## SiHMe3 adsorbed on amorphous Si3N4 with 4.3 NH2 and 4.3 NH per nm², intact molecule, surface coverage 0.86 nm^-2
r2SCAN+rVV10 results
remark: one small patch, and a learned potential made the glass; the surface is metastable, as it has a lower form; at best metastable, as a reacted form is lower in r2SCAN+rVV10
deformation energy of the surface: 0.01 eV
deformation energy of the adsorbate: 0.01 eV
interaction energy of the deformed adsorbate and surface: -0.48 eV
nonlocal dispersion term of the adsorption energy: -0.31 eV

## BCl3 on the fully Si–H terminated 4H-SiC(0001) surface, intact molecule, surface coverage 1.02 nm^-2
r2SCAN+rVV10 results
deformation energy of the surface: 0.00 eV
deformation energy of the adsorbate: 0.00 eV
interaction energy of the deformed adsorbate and surface: -0.27 eV
nonlocal dispersion term of the adsorption energy: -0.21 eV
zero-point energy change on adsorption: 0.01 eV
highest harmonic wavenumber of the adsorbate: 946 cm-1

## atomic Cl adsorbed on fluorinated bixbyite Y2O3(111), with 3.1 bridging F per nm², surface coverage 0.52 /nm²
r2SCAN+rVV10 results
remark: a self-trapped state could be lower; the gap nearly closes, so it's sensitive to the cell and method
deformation energy of the surface: 0.88 eV
interaction energy of the deformed adsorbate and surface: -3.08 eV
nonlocal dispersion term of the adsorption energy: -0.15 eV
zero-point energy change on adsorption: 0.03 eV
highest harmonic wavenumber of the adsorbate: 213 cm-1

## adsorbed IF5 on bare Cu(111), intact molecule, surface coverage 1.14 nm^-2
r2SCAN+rVV10 results
remark: partly dissociated, with a bond stretched by over 18%
deformation energy of the surface: 0.21 eV
deformation energy of the adsorbate: 5.15 eV
interaction energy of the deformed adsorbate and surface: -8.15 eV
nonlocal dispersion term of the adsorption energy: -0.53 eV
zero-point energy change on adsorption: -0.06 eV
highest harmonic wavenumber of the adsorbate: 453 cm-1